Crystal, Space group, System, Method, Result
CsSnIBr2, "P4/mmm, No. 123", under uniaxial strain of +1% in the [110] direction, PET-MAD-S 1.6 (machine-learned potential), volume per atom 42.4 A^3/atom
SrSn3, "Pm-3m, No. 221", -, PBE+D3(BJ), volume per atom 28.3 A^3/atom
Hg2Zn3S2Se3, R3m, -, PBEsol, volume per atom 23.6 A^3/atom
TaNbO5, Pm, -, HSE06@PBE, theoretical energy gap 3.67 eV